Simulation summary

Within r2SCAN, zincblende magnesium selenide (biaxially strained by +0.8% in the (001) plane) is found to have an energy relative to the unstrained cell of 0.478 meV/atom and a mean in-plane stress, positive in tension of 0.371 GPa.